Computed values

Crystal	Space group	Theory	Result
YAu2Al5	Immm	DFT-r2SCAN	ρλ product along the least favorable axis 23.4 ×10⁻¹⁶ Ω m²
BaCaF5	Pmmm	DFT-r2SCAN	ρλ product along the least favorable axis 202 ×10⁻¹⁶ Ω m²; degree of transport spin polarisation -100 %